Computed values

At the rVV10 level, MoSeTe (space group P6_3mc) shows a lowest zone-center optical phonon frequency (negative if imaginary) of 23.68 1/cm.